DFT results

- RuO2 (P4_2/mnm, no. 136), Cl trapped at a vacancy of O, Cl with 3 Ru and 5 O neighbors: RPBE on rescaled r2SCAN geometries (remark: not checked against measurements; run without spin, though r2SCAN would give the crystal moments) binding energy of interstitial Cl to the vacancy (positive if they attract, without zero-point energy) 5.83 eV, binding energy of interstitial Cl to the vacancy (positive if they attract, with zero-point energy from r2SCAN) 5.83 eV
- Ti2CN (I4_1/amd, no. 141), Cl trapped at a vacancy of C, Cl surrounded by 6 Ti, 5 N and 7 C, one N atom leaving its own site for an C site: r2SCAN+rVV10 on rescaled r2SCAN geometries (remark: not checked against measurements; the lowest interstitial has a host atom off its site, which may take a high barrier to reach; in the undisturbed crystal it would dissolve less, bind to vacancies much more strongly and perhaps move faster; the small cell strains the interstitial, raising its energy; the lone vacancy reconstructs, with one N atom moved from its own site to a site of C) binding energy of interstitial Cl to the vacancy (positive if they attract, without zero-point energy) 6.23 eV, binding energy of interstitial Cl to the vacancy (positive if they attract, with zero-point energy from r2SCAN) 6.23 eV
- MoSi2 (I4/mmm, no. 139), Cl trapped at a vacancy of Si, Cl with 5 Mo and 9 Si neighbors: r²SCAN (remark: not checked against measurements) binding energy of interstitial Cl to the vacancy (positive if they attract, without zero-point energy) 6.92 eV, binding energy of interstitial Cl to the vacancy (positive if they attract, with zero-point energy) 6.94 eV
- V (Im-3m), Cl trapped at a vacancy, Cl next to 10 V: r2SCAN+rVV10 on rescaled r2SCAN geometries (remark: not checked against measurements; run without spin, though r2SCAN would give the crystal moments) binding energy of interstitial Cl to the vacancy (positive if they attract, without zero-point energy) 2.48 eV, binding energy of interstitial Cl to the vacancy (positive if they attract, with zero-point energy from r2SCAN) 2.53 eV